Calculated properties

| compound | system | functional | remark | solute segregation energy to the lowest-energy site from a substitutional site in bulk Ir (negative if bound) [eV] |
|---|---|---|---|---|
| Cu at the Σ11 (113)[1-10] symmetric tilt grain boundary of fcc Ir | one impurity atom per 0.86 nm² | PBEsol | the same calculation in r2SCAN missed its lab check | -0.23 |